First-principles data

I (space group P2/c) / rVV10 / shortest distance from I to its first shell of neighbours: 3.005 Å / longest distance from I to its first shell of neighbours: 3.005 Å